DFT results

Crystal  System  Theory  Remark  Lower limit of log10 of the uptake rate on H-covered Ru over that on SiOCH (150 °C)  Upper limit of log10 of the uptake rate on H-covered Ru over that on SiOCH (150 °C)
Ru(0001), with a full layer of H in fcc hollows versus methylated amorphous SiO2 (a model of SiOCH), with 2.8 Si-CH3 and 1.4 OH per nm²  initial uptake of bis(ethylcyclopentadienyl)ruthenium with no inhibitor, gas-phase precursor at a pressure of 10 Pa  transition-state theory on rev-vdW-DF2//r²SCAN+rVV10 (no better than guessing on published processes)  this method missed its lab check on sticking probabilities; first steps on ideal surfaces, not a film's selectivity; one patch of a glass that a learned potential made; the limits are for a further step that takes 1 s or no time; the slab may have a lower form; this approach missed its lab check on selectivity; uptake on H-covered Ru may be too high; uptake on SiOCH may be too high  4.0  7.0